DFT results

Q: What does DFT-r2SCAN give for RhPdPtSn (space group Pmmm, orthorhombic)?
A: The ρλ product along the least favorable axis is 10.7 ×10⁻¹⁶ Ω m².